Simulation summary

formula, case, theory, remark, result
HCl-mediated Si–N bond cleavage in the Si(OH)3-NHSiH3 cluster model of SiN_x in water, "1 mol dm⁻³ preassociated etchant, 3 further water molecules treated explicitly, direct adduct-free route, not the lowest-lying one located", ωB97M-V/SMD//B3LYP-D4, this method missed its lab check; ωB97M-V's Si-N barriers are far below those from measured etch rates, Gibbs energy barrier at 25 °C (largest rise from the reactants or any minimum reached first) 45.9 kJ/mol
Ga-P bond breaking by OH⁻(aq) in GaP modeled as a GaCl2(H2O)-PH2 cluster, "3 further explicit waters, etchant at 1 mol/L, an alternative to the lowest path found, hydrolysis", ωB97M-V/SMD//B3LYP-D4, "this method missed its lab check; the metal has fewer neighbors than in many solids, so may react far more easily than its film; the metal may hold too few waters; ωB97M-V's barriers on metals are below measured ones", Gibbs energy barrier at 25 °C (largest rise from the reactants or any minimum reached first) 112.6 kJ/mol
the aqueous cleavage of the Si-Cl bond of SiCl(OH)2-Cl by HF, "3 further explicit waters, etchant at 1 mol/L, an alternative to the lowest path found, direct path with no adduct", r²SCAN-D4/SMD//B3LYP-D4, this method missed its lab check, Gibbs energy barrier at 25 °C (largest rise from the reactants or any minimum reached first) 48.0 kJ/mol
HF-mediated B–O bond scission in the B2O3 model cluster B(OH)2-OB(OH)2 in water, "with 3 extra explicit water molecules and 1 M etchant, via an associative route", ωB97M-V/C-PCM//B3LYP-D4, this method missed its lab check, "Gibbs energy barrier at 25 °C (largest rise from the reactants or any minimum reached first) 51.4 kJ/mol; log10 of the Eyring rate per bond in s⁻¹ (25 °C, 1 mol/L of etchant) 3.8"
nucleophilic cleavage by F⁻ of the Si–N bond in the Si(OH)3-NH2 cluster model of Si3N4 in aqueous media, "3 additional explicit water molecules, 1 M etchant, associative pathway, not the lowest path found", LC-ωPBE-D3(BJ)/SMD//B3LYP-D4, this method missed its lab check; ωB97M-V's Si-N barriers are far below those from measured etch rates, Gibbs energy barrier at 25 °C (largest rise from the reactants or any minimum reached first) 68.3 kJ/mol
the aqueous cleavage of the Si-N bond of Si(OH)3-NHCH3 (a cluster model of SiCN) by acid hydrolysis with H3O⁺, "3 further explicit waters, etchant at 1 mol/L, associative path", r²SCAN-D4/SMD//B3LYP-D4, this method missed its lab check; ωB97M-V's Si-N barriers are far below those from measured etch rates, "Gibbs energy barrier at 25 °C (largest rise from the reactants or any minimum reached first) 31.0 kJ/mol; log10 of the Eyring rate per bond in s⁻¹ (25 °C, 1 mol/L of etchant) 7.4"
"the aqueous cleavage of the Ga-O bond of Ga(OH)2(H2O)-OZn(OH)(H2O)2 (a cluster model of an oxide of In, Ga, Zn or Sn, such as IGZO or ITO) by HF", "3 further explicit waters, etchant at 1 mol/L, a path on which the metal first binds the new group", ωB97M-V/SMD//B3LYP-D4, "this method missed its lab check; the metal has fewer neighbors than in many solids, so may react far more easily than its film; the metal may hold too few waters; ωB97M-V's barriers on metals are below measured ones; forms with a further bridge, which can be much lower, were left out", "Gibbs energy barrier at 25 °C (largest rise from the reactants or any minimum reached first) 25.0 kJ/mol; log10 of the Eyring rate per bond in s⁻¹ (25 °C, 1 mol/L of etchant) 8.4"
"aqueous cleavage of the Si-C bond of Si(OH)3-CH2OH (a cluster model of a low-k film, as made or after a plasma) by water", "3 additional explicit water molecules, pure water, associative pathway, not the lowest one found", DLPNO-CCSD(T)/CBS//B3LYP-D4 plus ωB97M-V/SMD solvation, this method missed its lab check, Gibbs energy barrier at 25 °C (largest rise from the reactants or any minimum reached first) 176.5 kJ/mol
HF2⁻ attack on GeH3-OH in aqueous solution with Ge–O bond cleavage, "with 3 extra explicit water molecules and 1 M etchant, via an associative route", r²SCAN-D4/SMD//B3LYP-D4, "this method missed its lab check; rough, as its top isn't a saddle", "Gibbs energy barrier at 25 °C (largest rise from the reactants or any minimum reached first) 55.6 kJ/mol; log10 of the Eyring rate per bond in s⁻¹ (25 °C, 1 mol/L of etchant) 3.1"
the aqueous cleavage of the Si-N bond of Si(NH2)2(OH)-NHSiH3 (a cluster model of silicon nitride) by OH⁻ with N(CH3)4⁺, "3 further explicit waters, etchant at 1 mol/L, its parts already together, an alternative to the lowest path found, associative path", ωB97M-V/C-PCM//B3LYP-D4, this method missed its lab check; ωB97M-V's Si-N barriers are far below those from measured etch rates, Gibbs energy barrier at 25 °C (largest rise from the reactants or any minimum reached first) 56.5 kJ/mol
the aqueous cleavage of the Ge-Si bond of Ge(SiH3)(OH)2-SiH3 (a cluster model of SiGe) by HF with acetic acid, "3 further explicit waters, etchant at 1 mol/L, its parts already together, associative path", ωB97M-V/C-PCM//B3LYP-D4, this method missed its lab check; ωB97M-V's barriers for Ge and SiGe are far above those from measured etch rates, "Gibbs energy barrier at 25 °C (largest rise from the reactants or any minimum reached first) 154.0 kJ/mol; log10 of the Eyring rate per bond in s⁻¹ (25 °C, 1 mol/L of preassociated etchant) -14.2"
H3PO4-mediated Si–O bond scission in the SiO2 model cluster Si(OH)3-OSiF3 in water, "with 3 extra explicit water molecules and 1 M etchant, via an associative route", ωB97M-V/SMD//B3LYP-D4, this method missed its lab check, "Gibbs energy barrier at 25 °C (largest rise from the reactants or any minimum reached first) 71.1 kJ/mol; log10 of the Eyring rate per bond in s⁻¹ (25 °C, 1 mol/L of etchant) 0.3; log10 of the second-order Eyring rate constant per bond in L mol⁻¹ s⁻¹ (25 °C, dilute limit) 0.3"
Ge-O bond breaking by OH⁻(aq) in GeO2 modeled as a GeCl3-OGeH3 cluster, "with 3 extra explicit water molecules and 1 M etchant, via an associative route", PBE0-D3(BJ)/SMD//B3LYP-D4, this method missed its lab check, "Gibbs energy barrier at 25 °C (largest rise from the reactants or any minimum reached first) 49.5 kJ/mol; log10 of the Eyring rate per bond in s⁻¹ (25 °C, 1 mol/L of etchant) 4.1"
the aqueous cleavage of the Y-O bond of Y(OH)F(H2O)-OY(OH)2(H2O) (a cluster model of Y2O3) by acid hydrolysis with H3O⁺, "3 further explicit waters, etchant at 1 mol/L, hydrolysis", ωB97M-V/C-PCM//B3LYP-D4, "this method missed its lab check; the metal has fewer neighbors than in many solids, so may react far more easily than its film; the metal may hold too few waters; ωB97M-V's barriers on metals are below measured ones; forms with a further bridge, which can be much lower, were left out", "Gibbs energy barrier at 25 °C (largest rise from the reactants or any minimum reached first) 53.8 kJ/mol; log10 of the Eyring rate per bond in s⁻¹ (25 °C, 1 mol/L of etchant) 3.4"
the aqueous cleavage of the Si-N bond of Si(NH2)3-NHSiH3 (a cluster model of silicon nitride) by HF2⁻, "3 further explicit waters, etchant at 1 mol/L, associative path", PBE0-D3(BJ)/SMD//B3LYP-D4, "this method missed its lab check; probably overstates the barrier, as another protonated group would leave first; ωB97M-V's Si-N barriers are far below those from measured etch rates", "Gibbs energy barrier at 25 °C (largest rise from the reactants or any minimum reached first) 57.5 kJ/mol; log10 of the Eyring rate per bond in s⁻¹ (25 °C, 1 mol/L of etchant) 2.7"
aqueous oxidation of the Si-Si bond of SiH-Si across the dimer of a nine-atom cage cut from Si(100) and capped with H (a cluster model of silicon) by H2O2, "3 additional H2O treated explicitly, etchant at 1 mol dm⁻³, oxidation in one elementary step as an alternative to the lowest route found", PBE0-D3(BJ)/SMD//B3LYP-D4, this method missed its lab check, Gibbs energy barrier at 25 °C (largest rise from the reactants or any minimum reached first) 119.5 kJ/mol